DFT results

LAK on r²SCAN geometries predicts that an O atom (bonded to 3 In and 1 Ga; 3.36 Å from the defect) at an O vacancy (charge +2; the missing O was bonded to 1 In, 1 Ga and 1 Zn; nearest metals In at 2.1 Å, Ga at 2.3 Å, Zn at 2.4 Å, In at 3.0 Å and In at 3.4 Å) in InGaZnO4 with an amorphous structure (remark: such values missed their lab check; a learned potential made the glass; the sign means little, as η is near 1) has an oxygen-17 quadrupolar coupling C_Q of 3.52 MHz.
LAK on r²SCAN geometries gives an O atom (bonded to 1 In and 2 Ga; 3.01 Å from the defect) at an O vacancy (charge 0; the missing O was bonded to 1 In and 2 Ga; nearest metals Ga at 1.3 Å, Ga at 1.7 Å, In at 2.5 Å, Ga at 3.1 Å and Ga at 3.4 Å) in amorphous 1:4:1 indium-gallium-zinc oxide (remark: such values missed their lab check; a learned potential made the glass) an oxygen-17 quadrupolar coupling C_Q of 4.45 MHz.
LAK on r²SCAN geometries gives an O atom (bonded to 1 In and 2 Zn at 1.88 to 2.14 Å) in amorphous 3:1:2 indium-gallium-zinc oxide (pristine, quenched model 2) (remark: such values missed their lab check; a learned potential made the glass; the sign means little, as η is near 1) an oxygen-17 quadrupolar coupling C_Q of -1.61 MHz.
r²SCAN with semicore states gives an O atom (bonded to 3 In and 1 Zn at 1.93 to 2.51 Å) in amorphous 2:1:1 indium-gallium-zinc oxide (pristine, quenched model 1) (remark: such values missed their lab check; a learned potential made the glass) an oxygen-17 quadrupolar coupling C_Q of -3.41 MHz.
r²SCAN predicts that an O atom (bonded to 1 Ga and 2 Zn; 3.67 Å from the defect) at interstitial H (charge +1; as a hydroxyl; nearest metals Zn at 2.2 Å, Ga at 2.4 Å, In at 2.5 Å, In at 2.8 Å and In at 2.9 Å) in amorphous 5:1:3 indium-gallium-zinc oxide (remark: such values missed their lab check; a learned potential made the glass) has an oxygen-17 quadrupolar coupling C_Q of 5.37 MHz and a quadrupolar asymmetry of 0.56.
r²SCAN predicts that an O atom (bonded to 3 Ga; 3.10 Å from the defect) at interstitial H (charge +1; as a hydroxyl; nearest metals Ga at 2.3 Å, Ga at 2.4 Å, Zn at 2.4 Å, Ga at 2.7 Å and Ga at 2.8 Å) in amorphous Ga-Zn mixed oxide with a molar Ga-to-Zn ratio of 5:1 (remark: such values missed their lab check; a learned potential made the glass) has an oxygen-17 quadrupolar coupling C_Q of 4.99 MHz and a quadrupolar asymmetry of 0.23.
LAK on r²SCAN geometries predicts that an O atom (bonded to 4 Zn at 1.97 to 2.02 Å) in amorphous In-Zn oxide (In:Zn = 1:5) (defect-free, quenched sample 2) (remark: such values missed their lab check; a learned potential made the glass) has an oxygen-17 quadrupolar coupling C_Q of 2.82 MHz.
LAK on r²SCAN geometries predicts that an O atom (bonded to 2 In, 1 Ga and 1 Zn at 1.85 to 2.21 Å) in amorphous 4:2:3 indium-gallium-zinc oxide (pristine, quenched model 5) (remark: such values missed their lab check; a learned potential made the glass) has an oxygen-17 quadrupolar coupling C_Q of 2.39 MHz.
HSE06 on r²SCAN geometries gives an O atom (bonded to 4 In; 2.36 Å from the defect) at an O vacancy holding one H (charge -1; as H on metal; the missing O was bonded to 4 In; nearest metals In at 2.2 Å, In at 2.4 Å, In at 2.5 Å, In at 2.6 Å and In at 2.6 Å) in amorphous 10:1:1 indium-gallium-zinc oxide (remark: such values missed their lab check; a learned potential made the glass; it may ionize in a larger cell; metals trap two of the electrons, and in HSE06 such forms are almost never as stable as charge +1) an oxygen-17 quadrupolar coupling C_Q of 2.44 MHz.
r²SCAN predicts that an O atom (bonded to 2 Ga and 2 Zn; 3.54 Å from the defect) at interstitial H (charge +1; as a hydroxyl; nearest metals Zn at 2.5 Å, Zn at 2.5 Å, Zn at 2.5 Å, In at 2.6 Å and Zn at 3.1 Å) in amorphous 1:3:6 indium-gallium-zinc oxide (remark: such values missed their lab check; a learned potential made the glass) has an oxygen-17 quadrupolar coupling C_Q of -2.68 MHz and a quadrupolar asymmetry of 0.65.
r²SCAN gives an O atom (bonded to 2 In and 1 Ga at 1.82 to 2.08 Å) in amorphous 1:2:1 indium-gallium-zinc oxide (pristine, quenched model 3) (remark: such values missed their lab check; a learned potential made the glass) an oxygen-17 quadrupolar coupling C_Q of 4.92 MHz and a quadrupolar asymmetry of 0.20.
r²SCAN gives an O atom (bonded to 2 Ga and 1 Zn at 1.88 to 1.98 Å) in amorphous 1:3:2 indium-gallium-zinc oxide (pristine, quenched model 2) (remark: such values missed their lab check; a learned potential made the glass) an oxygen-17 quadrupolar coupling C_Q of 4.52 MHz and a quadrupolar asymmetry of 0.31.